With PET-MAD-S 1.6 (machine-learned potential), we obtain for orthorhombic TiNb₅ (100) (Cmmm, orthorhombic) (9.2 Å film) a surface energy of 2.13 J/m2.
With GGA-PBEsol, we obtain for the (100) surface of CaIr2GaSi (P4/nmm) (8.2 Å film) a surface energy of 1.67 J/m2.
With PET-OMat-S (machine-learned potential), we obtain for tetragonal CuZnCdInS₄ (I4̄, tetragonal) a transverse speed of sound in a polycrystal of 2.363 km/s and an elastic Debye temperature of 279.9 K.
With PET-OMat-S (machine-learned potential), we obtain for orthorhombic Pt₄In (Imma, orthorhombic) (remark: without LO-TO splitting) a highest zone-center phonon frequency of 185 cm-1.
Calculations on tetragonal AgZnPO₄ (100) (I4̄, tetragonal) (10.2 Å film) with GGA-PBEsol yield a surface energy of 0.54 J/m2.
With HISS, we obtain for the (010) surface of NaO2Cl (C2/c) (12.9 Å film) an ionization energy of 6.03 eV.
Calculations on monoclinic Ga₃AlBAs₅ (010) (Cm, monoclinic) (3.9 Å film) with r2SCAN+D3(BJ) yield a computed smallest direct gap of 2.029 eV.
With DFT-LDA, we obtain for a Te-for-Sb substitution in monoclinic Sc₄AsSbBi₂ (P2/m, monoclinic) (1 in 4) a density of states within about 0.4 eV of the Fermi level of 0.281 states/eV per atom.
With r2SCAN+SOC, we obtain for tetragonal Si₄C (I4₁/amd, tetragonal) a density of states within about 0.4 eV of the Fermi level of 0.081 states/eV per atom.
With HLE16, we obtain for the (001) surface of RbNaMgO2 (C2/c) (6.9 Å film) an ionization energy of 4.12 eV.
Calculations on rhombohedral In₄Al₂P₃SbAs₂ (R3, rhombohedral) with r²SCAN yield a mean electron effective mass of 0.12 m_e.
Calculations on orthorhombic Sc₇Rh₂Se₂ (Imm2, orthorhombic) with GGA-PBEsol yield an elastic Debye temperature of 349.0 K.
With r²SCAN, we obtain for K3MoSe4 (I-43m) a net magnetic moment of 0.12 μB/atom.
Calculations on a Sb-for-Pb substitution (site 2 of 4) in triclinic Pb₈STe₇ (P1̄, triclinic) (1 in 16) with BLYP (remark: doubtful: it includes the strain energy of another functional's geometry) yield a substitution energy of 1.49 eV.
With HSE12, we obtain for monoclinic Li₃AlGa₂O₆ (010) (Cm, monoclinic) (9.2 Å film) a computed band gap of 4.05 eV.
With M06-2X, we obtain for Mg3Hf2ZrN6 (C2/m) a computed band gap of 4.92 eV.
With DFT-LDA, we obtain for tetragonal BaMn₂C₂ (101) (I4/mmm, tetragonal) (10.2 Å film) a computed band gap of 0.00 eV.
With GGA-PBEsol, we obtain for the (010) surface of Nb2Co3Cu (Ama2) (4.1 Å film) a net magnetic moment of 0.29 μB/atom.
Calculations on a (100) surface slab of Rh₃Pt₇ (about 14 Å thick ({110} on the underlying cubic axes), with Pd for the outermost Pt) with GGA-PBEsol yield a density of states within about 0.2 eV of the Fermi level of 1.899 states/eV per atom.
With GGA-PBEsol, we obtain for a (100) film of Pd2ZnIn2 (about 10 Å thick (on the ordered crystal's own axes)) a density of states within about 0.2 eV of the Fermi level of 0.436 states/eV per atom.
With HISS, we obtain for trigonal ScAl₅N₆ (101̄0) (P31m, trigonal) (4.8 Å film) a computed band gap of 4.07 eV.
Calculations on Mg3Y3AuCu2 (P31m) with v2-sregTM yield a density of states within about 0.4 eV of the Fermi level of 0.858 states/eV per atom.
Calculations on a neutral P-on-Ga antisite (site 4 of 5) in Ga5AlNP5 (Pm) (24-atom cell, from the pure elements) with GGA-PBEsol yield a formation energy of 2.27 eV.
Calculations on O3-NaCoO₂ (112̄0) (8.7 Å film) with r²SCAN (remark: doubtful: the run may have ended in a false, metastable or unconverged electronic or spin state) yield a mean distance to the nearest neighbour of 1.995 Å, a distance between the film's outermost nuclei of 7.929 Å and a shortest distance between two atoms of 1.788 Å.
Calculations on a neutral Se vacancy (site 2 of 7) in monoclinic TaW₃SSe₇ (Cm, monoclinic) (24-atom cell) with r2SCAN+rVV10 yield a mean outward shift of the defect site's first shell of neighbours of -0.133 Å and a largest shift of a host atom of 0.168 Å.
With DFT-LDA, we obtain for a neutral S vacancy (next to 2 Ta and 1 W) in a sheet of TaWS₂Se₂ (36-atom cell) (remark: doubtful: the average over energy may be far from the value at the Fermi level itself, and can even change the other way) a density of states within about 0.4 eV of the Fermi level of 0.408 states/eV per atom.
With N12, we obtain for tetragonal Hf₅Te₄ (110) (I4/m, tetragonal) (15.0 Å film) a computed band gap of 0.00 eV.
With PET-OMAD-S (machine-learned potential), we obtain for the (11-20) surface of YGaN2 (P3m1) (7.0 Å film) a surface energy of 0.85 J/m2.
Calculations on orthorhombic CuBiSF₂ (110) (Cmcm, orthorhombic) (14.7 Å film) with r²SCAN yield an ionization energy of 5.57 eV.
With MS1, we obtain for K2NiF4-type Ba₂SnO₄ (100) (10.4 Å film) an electron affinity of 1.71 eV.
Calculations on the (10-10) surface of Co3Si2 (P-3m1) (9.7 Å film) with r²SCAN yield a density of states within about 0.2 eV of the Fermi level of 0.620 states/eV per atom.
Calculations on tetragonal Mg₂Rh₂Al (100) (P4/mbm, tetragonal) (9.4 Å film) with r²SCAN yield a mean distance to the nearest neighbour of 2.511 Å, a distance between the film's outermost nuclei of 8.242 Å and a shortest distance between two atoms of 2.355 Å.